Computed values

SrCa8Bi6 (space group R-3)
functional: PBEsol
mean atomic volume: 35 A^3/atom